Computed values

Crystal  System  Functional  Remark  C_Q(¹⁷O) [MHz]  Asymmetry parameter of the nuclear quadrupole interaction
InGaZnO4 in the amorphous phase  O atom (of a hydroxyl; neighbours Zn at 2.02 Å (which has 3 O), Zn at 2.14 Å (5 O), In at 2.37 Å (6 O); H at 0.966 Å; 0.97 Å from the defect) at interstitial H (charge -1; as a hydroxyl; nearest metals Zn at 2.5 Å, Ga at 2.7 Å, Zn at 2.7 Å, In at 2.8 Å and Zn at 2.8 Å)  DFT (r2SCAN)  such values missed their lab check; a learned potential made the glass; metals trap two of the electrons, and in HSE06 such forms are almost never as stable as charge +1; includes a lasting rearrangement of the glass  -6.90  0.27